First-principles data

Compound; System; Method; Remark; Marcus barrier for hole capture in charge state -2 [eV]
baddeleyite-type hafnium oxide; Pd_Hf, net spin 1 μB at charge -1 and 0 μB at charge -2, in a metastable form at charge -2; r2SCAN; "a lower electronic state was found; the host also self-traps holes; such barriers missed their lab check, and real ones can be far lower"; 0.88